Calculated properties

Within PBE0-D3(BJ)//ωB97X-D3(BJ), the electron-induced heterolytic cleavage AsOI → AsO⁺ + I⁻ in the gas phase (remark: not checked against measurements) is found to have a thermochemical threshold at 0 K of 7.81 eV.
Within PBE0-D3(BJ)//ωB97X-D3(BJ), the gas-phase dissociative electron attachment e⁻ + RuH(CO)3 → RuH(CO)2⁻ + CO (remark: not checked against measurements) is found to have a thermochemical threshold at 0 K of 0.05 eV.
the gas-phase dissociative electron attachment e⁻ + HfCp2Br → HfCp2 + Br⁻ was studied in ωB97M-V//ωB97X-D3(BJ) (remark: not checked against measurements; a ground state's spin is unsure), where its thermochemical threshold at 0 K equals 1.57 eV.
Within ωB97M-V//ωB97X-D3(BJ), the gas-phase dissociative electron attachment e⁻ + CuCp(NCMe) → Cu(NCMe) + Cp⁻ (NCMe: acetonitrile) (remark: not checked against measurements) is found to have a thermochemical threshold at 0 K of 1.63 eV.
the process SnCl3(OSiH3)(g) + e⁻ → SnCl2(OSiH3)(g) + Cl⁺(g) + 2e⁻ was studied in PBE0-D3(BJ)//ωB97X-D3(BJ) (remark: not checked against measurements), where its thermochemical threshold at 0 K equals 16.50 eV.
Within ωB97M-V//ωB97X-D3(BJ), the gas-phase dissociative electron attachment e⁻ + Ta(NtBu)(NH2)3 → Ta(NtBu)(NH2)2 + NH2⁻ (remark: not checked against measurements) is found to have a thermochemical threshold at 0 K of 3.76 eV.
Within ωB97M-V//ωB97X-D3(BJ), the process FeF2(CO)(g) + e⁻ → FeF(CO)(g) + F⁺(g) + 2e⁻ (remark: not checked against measurements) is found to have a thermochemical threshold at 0 K of 22.44 eV.
the gas-phase dissociative electron attachment e⁻ + TiF4(NMe3) → TiF4⁻ + NMe3 was studied in B2GP-PLYP-D3(BJ)//ωB97X-D3(BJ) (remark: not checked against measurements), where its thermochemical threshold at 0 K equals -0.59 eV.
the SCl⁻ + SCl channel of DEA to gaseous S2Cl2 (parent molecule: disulfur dichloride) was studied in CCSD(T)//ωB97X-D3(BJ) (remark: not checked against measurements), where its thermochemical threshold at 0 K equals 0.10 eV.
Within PBE0-D3(BJ)//ωB97X-D3(BJ), the gas-phase ion-pair formation e⁻ + RuCpEt(CO)2 → RuEt(CO)2⁺ + Cp⁻ + e⁻ (remark: not checked against measurements) is found to have a thermochemical threshold at 0 K of 8.97 eV.
the gas-phase dissociative electron attachment e⁻ + SnH2Et2 → SnHEt2⁻ + H was studied in ωB97M-V//ωB97X-D3(BJ) (remark: not checked against measurements), where its thermochemical threshold at 0 K equals 1.56 eV.
the gas-phase dissociative ionization e⁻ + IrCp(CO)(py) → IrCp(CO)⁺ + pyridine + 2 e⁻ (py: pyridine) was studied in PBE0-D3(BJ)//ωB97X-D3(BJ) (remark: not checked against measurements), where its thermochemical threshold at 0 K equals 8.79 eV.
Within r²SCAN-D4//ωB97X-D3(BJ), the gas-phase dissociative electron attachment e⁻ + MoOCl(NEt2) → MoOCl + NEt2⁻ (remark: not checked against measurements; a ground state's spin is unsure) is found to have a thermochemical threshold at 0 K of 2.67 eV.
the gas-phase ion-pair formation e⁻ + Au(C2H4) → Au⁻ + C2H4⁺ + e⁻ was studied in B2GP-PLYP-D3(BJ)//ωB97X-D3(BJ) (remark: not checked against measurements), where its thermochemical threshold at 0 K equals 8.69 eV.
Within r²SCAN-D4//ωB97X-D3(BJ), the gas-phase dissociative ionization e⁻ + CH2FCHF → CHF=CHF + H⁺ + 2 e⁻ (parent molecule: 1,2-difluoroethyl radical) (remark: not checked against measurements) is found to have a thermochemical threshold at 0 K of 15.39 eV.
the gas-phase ion-pair formation e⁻ + ZrCl4(thf) → ZrCl4⁻ + THF⁺ + e⁻ (thf: tetrahydrofuran) was studied in r²SCAN-D4//ωB97X-D3(BJ) (remark: not checked against measurements), where its thermochemical threshold at 0 K equals 8.30 eV.
Within B2GP-PLYP-D3(BJ)//ωB97X-D3(BJ), the gas-phase dissociative ionization e⁻ + Si(CF3)Cl3 → Si(CF3)Cl2 + Cl⁺ + 2 e⁻ (remark: not checked against measurements) is found to have a thermochemical threshold at 0 K of 17.56 eV.
Within PBE0-D3(BJ)//ωB97X-D3(BJ), the gas-phase dissociative ionization e⁻ + 4-NCC6H4NH2 → C7H4N (SMILES N#Cc1cc[c]cc1) + NH2⁺ + 2 e⁻ (parent molecule: 4-aminobenzonitrile) is found to have a thermochemical threshold at 0 K of 15.62 eV.
the gas-phase ion-pair formation e⁻ + GeCl3(NMe2) → GeCl2(NMe2)⁺ + Cl⁻ + e⁻ was studied in B2GP-PLYP-D3(BJ)//ωB97X-D3(BJ) (remark: not checked against measurements), where its thermochemical threshold at 0 K equals 7.54 eV.
the gas-phase ion-pair formation e⁻ + Rh(C5Me5)(CO)2 → Rh(CO)2⁻ + C5Me5⁺ + e⁻ was studied in ωB97M-V//ωB97X-D3(BJ) (remark: not checked against measurements; far from the other functionals), where its thermochemical threshold at 0 K equals 8.69 eV.
the gas-phase dissociative ionization e⁻ + Ir(PMe3) → Ir⁺ + PMe3 + 2 e⁻ was studied in r²SCAN-D4//ωB97X-D3(BJ) (remark: not checked against measurements; a ground state's spin is unsure), where its thermochemical threshold at 0 K equals 11.79 eV.
Within B2GP-PLYP-D3(BJ)//ωB97X-D3(BJ), the gas-phase dissociative electron attachment e⁻ + 1,3,5-C6H3F3 → C6H2F3 (SMILES Fc1[c]c(F)cc(F)c1) + H⁻ (parent molecule: 1,3,5-trifluorobenzene) (remark: not checked against measurements) is found to have a thermochemical threshold at 0 K of 4.55 eV.
Within r²SCAN-D4//ωB97X-D3(BJ), the electron-induced heterolytic cleavage GaCl(OH)2 → Ga(OH)2⁺ + Cl⁻ in the gas phase (remark: not checked against measurements) is found to have a thermochemical threshold at 0 K of 8.55 eV.
the gas-phase dissociative electron attachment e⁻ + CHClI2 → CHI2⁻ + Cl was studied in r²SCAN-D4//ωB97X-D3(BJ) (remark: not checked against measurements), where its thermochemical threshold at 0 K equals 1.15 eV.
the gas-phase dissociative ionization e⁻ + Ta(SiMe3)F4 → Ta(SiMe3)F3 + F⁺ + 2 e⁻ was studied in PBE0-D3(BJ)//ωB97X-D3(BJ) (remark: not checked against measurements), where its thermochemical threshold at 0 K equals 23.41 eV.
Within PBE0-D3(BJ)//ωB97X-D3(BJ), the gas-phase dissociative electron attachment e⁻ + PtBr2(CO) → PtBr(CO) + Br⁻ (remark: not checked against measurements) is found to have a thermochemical threshold at 0 K of -1.05 eV.
the gas-phase dissociative electron attachment e⁻ + CH3C≡CH → CH2C≡CH + H⁻ (parent molecule: propyne) was studied in CCSD(T)//ωB97X-D3(BJ) (remark: not checked against measurements), where its thermochemical threshold at 0 K equals 3.17 eV.
the gas-phase dissociative ionization e⁻ + Zr(NH2)(NMe2) → Zr(NH2) + NMe2⁺ + 2 e⁻ was studied in ωB97M-V//ωB97X-D3(BJ) (remark: not checked against measurements; a ground state's spin is unsure; spin-contaminated; the ion is taken intact, though it has a lower isomer), where its thermochemical threshold at 0 K equals 12.53 eV.
the gas-phase DEA channel SbH2(CH=CH2) + e⁻ → C2H3⁻ + SbH2 was studied in B2GP-PLYP-D3(BJ)//ωB97X-D3(BJ) (remark: not checked against measurements), where its thermochemical threshold at 0 K equals 2.13 eV.
Within PBE0-D3(BJ)//ωB97X-D3(BJ), the gas-phase dissociative electron attachment e⁻ + Si(OH)(OEt)2 → Si(OH)(OEt) + OEt⁻ (remark: not checked against measurements) is found to have a thermochemical threshold at 0 K of 1.30 eV.
the gas-phase dissociative ionization e⁻ + BrCN → CBr + N⁺ + 2 e⁻ (parent molecule: cyanogen bromide) was studied in ωB97M-V//ωB97X-D3(BJ), where its thermochemical threshold at 0 K equals 22.62 eV.
Within ωB97M-V//ωB97X-D3(BJ), the process InF(OH)2(g) + e⁻ → In(OH)2(g) + F⁺(g) + 2e⁻ (remark: not checked against measurements) is found to have a thermochemical threshold at 0 K of 22.03 eV.